Simulation summary

Compound, Space group, Functional, Result
Y₂Co₃AlGe₄, "P4̄m2, No. 115", DFT-r2SCAN, 4s-projected electron count per Ge site in the occupied bands 1.3; centre of gravity of the occupied Ge 4s states with respect to the Fermi energy -9.26 eV; 4p-projected electron count per Ge site in the occupied bands 3.0; centre of gravity of the occupied Ge 4p states with respect to the Fermi energy -3.60 eV
TaNbGe, "Fmmm, No. 69", DFT-r2SCAN, 5d-projected electron count per Ta site in the occupied bands 4.0; centre of gravity of the occupied Ta 5d states with respect to the Fermi energy -2.45 eV; 4d-projected electron count per Nb site in the occupied bands 4.3; centre of gravity of the occupied Nb 4d states with respect to the Fermi energy -2.41 eV; 4s-projected electron count per Ge site in the occupied bands 1.2; centre of gravity of the occupied Ge 4s states with respect to the Fermi energy -10.12 eV
C₁₃H₁₂N₂O₂, "Cc, No. 9", r2SCAN+rVV10, 2p-projected electron count per N site in the occupied bands 3.3; DOS-weighted average of E − E_VBM over occupied N 2p states -4.58 eV
CaMgNiF₆, "P3̄1c, No. 163", r2SCAN+U, 3d-projected electron count per Ni site in the occupied bands 8.1; DOS-weighted average of E − E_VBM over occupied Ni 3d states -1.34 eV; 2p-projected electron count per F site in the occupied bands 5.8; DOS-weighted average of E − E_VBM over occupied F 2p states -2.66 eV
MgIrPdGa, "Pmmm, No. 47", DFT-r2SCAN, 4p-projected electron count per Ga site in the occupied bands 2.4; centre of gravity of the occupied Ga 4p states with respect to the Fermi energy -4.38 eV
Ni₇Pt₅, "P1, No. 1", DFT-r2SCAN, 3d-projected electron count per Ni site in the occupied bands 8.7; centre of gravity of the occupied Ni 3d states with respect to the Fermi energy -2.19 eV; 5d-projected electron count per Pt site in the occupied bands 9.0; centre of gravity of the occupied Pt 5d states with respect to the Fermi energy -3.78 eV
Zr, "R3̄m, No. 166", DFT-r2SCAN, 4d-projected electron count per Zr site in the occupied bands 3.1; centre of gravity of the occupied Zr 4d states with respect to the Fermi energy -1.45 eV
C₅H₁₅NO₆P₂, "P1̄, No. 2", r2SCAN+rVV10, 2p-projected electron count per O site in the occupied bands 5.0; DOS-weighted average of E − E_VBM over occupied O 2p states -2.43 eV; 2p-projected electron count per N site in the occupied bands 3.3; DOS-weighted average of E − E_VBM over occupied N 2p states -5.87 eV
Sc₆GeSe₃S₂, "C2/m, No. 12", DFT-r2SCAN, 4p-projected electron count per Se site in the occupied bands 4.8; centre of gravity of the occupied Se 4p states with respect to the Fermi energy -4.86 eV; 3p-projected electron count per S site in the occupied bands 4.8; centre of gravity of the occupied S 3p states with respect to the Fermi energy -5.62 eV
Li₆VAt₈, "Fm3̄m, No. 225", r2SCAN+rVV10, 3d-projected electron count per V site in the occupied bands 3.8; DOS-weighted average of E − E_VBM over occupied V 3d states -0.51 eV; 6p-projected electron count per At site in the occupied bands 5.6; DOS-weighted average of E − E_VBM over occupied At 6p states -2.33 eV
Rb2NaInF6, Fm-3m, DFT-r2SCAN, 4p-projected electron count per Rb site in the occupied bands 6.0; DOS-weighted average of E − E_VBM over occupied Rb 4p states -6.64 eV; 5s-projected electron count per In site in the occupied bands 0.4; DOS-weighted average of E − E_VBM over occupied In 5s states -3.47 eV; 5p-projected electron count per In site in the occupied bands 0.6; DOS-weighted average of E − E_VBM over occupied In 5p states -1.99 eV
C2H8N2O3Pt, P212121, r2SCAN+rVV10, 2p-projected electron count per C site in the occupied bands 2.1; DOS-weighted average of E − E_VBM over occupied C 2p states -6.41 eV; 2p-projected electron count per O site in the occupied bands 4.7; DOS-weighted average of E − E_VBM over occupied O 2p states -4.29 eV